DFT results

ωB97M-V//ωB97X-D3(BJ) gives the gas-phase protolysis NiCp(NO) + CH3OH → Ni(CH3O)(NO) + CpH (remark: this method missed its lab check on activation energies; the saddle lies below the separated products; spin-contaminated) a singlet TS enthalpy relative to isolated reactants (T = 298 K) of 106.3 kJ/mol.

PW6B95-D3(BJ)//ωB97X-D3(BJ) predicts that the gas-phase protolysis Ni(CH2CHCH2)Cp + CH3C(O)OH → Ni(CH3C(O)O)Cp + CH3CHCH2 (remark: the same calculation in ωB97M-V missed its lab check on activation energies) has an enthalpy barrier at 298 K with respect to the free reactants on the triplet potential energy surface of 32.4 kJ/mol.

PBE0-D3(BJ)//ωB97X-D3(BJ) predicts that the protolytic ligand exchange Al(CH3CH(CH3)O)(CH3)F + HF → Al(CH3CH(CH3)O)F2 + CH4 in the gas phase (remark: the same calculation in ωB97M-V missed its lab check on activation energies) has a singlet TS enthalpy relative to isolated reactants (T = 298 K) of -23.6 kJ/mol.

ωB97M-V//ωB97X-D3(BJ) predicts that the gas-phase ligand exchange Cu(dmap)2 + SiH(CH3)3 → CuH(dmap) + Si(CH3)3(OCH(CH2N(CH3)2)(CH3)) (dmap: 1-dimethylamino-2-propoxide) (remark: not checked against measurements) has a Δ‡H at 298 K (doublet PES, referenced to separated reactants) of 39.7 kJ/mol.

PBE0-D3(BJ)//ωB97X-D3(BJ) gives the gas-phase ligand exchange MoH2Cp2 + TiCl4 → MoHCp2Cl + TiHCl3 (remark: not checked against measurements; the saddle lies below the separated products) a singlet TS enthalpy relative to isolated reactants (T = 298 K) of 73.9 kJ/mol.

PBE0-D3(BJ)//ωB97X-D3(BJ) gives the gas-phase protolysis SiBr2(NH2)2 + NH3 → SiBr(NH2)3 + HBr (remark: the same calculation in ωB97M-V missed its lab check on activation energies; the saddle lies below the separated products; a lower saddle may exist) a singlet TS enthalpy relative to isolated reactants (T = 298 K) of -12.0 kJ/mol.

PBE0-D3(BJ)//ωB97X-D3(BJ) gives the gas-phase ligand exchange RuOF4 + SiH(CH3)3 → RuH(O)F3 + SiF(CH3)3 (remark: not checked against measurements; a lower saddle may exist) a singlet TS enthalpy relative to isolated reactants (T = 298 K) of 17.5 kJ/mol.

PW6B95-D3(BJ)//ωB97X-D3(BJ) predicts that the gas-phase abstraction Ti(N(CH3)2)2Cl2 + O → Ti(CH3NCH2)(N(CH3)2)Cl2 + OH (remark: the same calculation in ωB97M-V missed its lab check on activation energies; the saddle lies below the separated products) has an enthalpy barrier at 298 K with respect to the free reactants on the triplet potential energy surface of -200.6 kJ/mol.

r2SCAN-D4//ωB97X-D3(BJ) predicts that the homogeneous gas reaction in which HfF4 and SiH(CH3)3 swap ligands to yield HfHF3 and SiF(CH3)3 (remark: not checked against measurements) has a singlet TS enthalpy relative to isolated reactants (T = 298 K) of 72.2 kJ/mol.

PW6B95-D3(BJ)//ωB97X-D3(BJ) predicts that the protolytic elimination of CH4 from SiH(CH3)2(NH2) + NH3 to form SiH(CH3)(NH2)2 in the gas phase (remark: the same calculation in ωB97M-V missed its lab check on activation energies) has a singlet TS enthalpy relative to isolated reactants (T = 298 K) of 180.3 kJ/mol.

PBE0-D3(BJ)//ωB97X-D3(BJ) gives the homogeneous gas reaction in which RhCl3 and GeH4 swap ligands to yield RhHCl2 and GeH3Cl (remark: not checked against measurements; a ground state's spin is unsure) an enthalpy barrier at 298 K with respect to the free reactants on the triplet potential energy surface of -59.5 kJ/mol.

r2SCAN-D4//ωB97X-D3(BJ) predicts that the protolytic elimination of HCl from SnCl3I + HI to form SnCl2I2 in the gas phase (remark: the same calculation in ωB97M-V missed its lab check on activation energies) has a singlet TS enthalpy relative to isolated reactants (T = 298 K) of 51.5 kJ/mol.

ωB97M-V//ωB97X-D3(BJ) (ωB97X-V for some structures) predicts that the gas-phase ligand exchange WH2(O)Cl2 + SiH4 → WH3(O)Cl + SiH3Cl (remark: not checked against measurements) has a singlet TS enthalpy relative to isolated reactants (T = 298 K) of 72.7 kJ/mol.

ωB97M-V//ωB97X-D3(BJ) gives the gas-phase abstraction Cu(Me-amd) + CH3 → Cu(CH3NC(CH2)NCH3) + CH4 (Me-amd: N,N'-dimethylacetamidinate) (remark: this method missed its lab check on activation energies) a Δ‡H at 298 K (doublet PES, referenced to separated reactants) of 42.9 kJ/mol.

PBE0-D3(BJ)//ωB97X-D3(BJ) predicts that the homogeneous gas reaction in which WCl6 and GeH4 swap ligands to yield WHCl5 and GeH3Cl (remark: not checked against measurements; part of the path wasn't followed, so the barrier may be higher) has a singlet TS enthalpy relative to isolated reactants (T = 298 K) of 96.7 kJ/mol.

PBE0-D3(BJ)//ωB97X-D3(BJ) predicts that the gas-phase protolysis NbF5 + HBr → NbBrF4 + HF (remark: the same calculation in ωB97M-V missed its lab check on activation energies; the saddle lies below the separated products) has a singlet TS enthalpy relative to isolated reactants (T = 298 K) of 23.6 kJ/mol.